Simulation summary

crystal, space group, method, remark, electronic density of states near the Fermi level (within about 0.2 eV) [states/eV per atom], spin polarisation in the vicinity of the Fermi level [%], largest atomic spin magnetic moment [μB]
orthorhombic KU2S6, No. 71, r2SCAN, doubtful: this method may have relaxed the cell to another structure than the given one, 0.478, 99.98, 2.449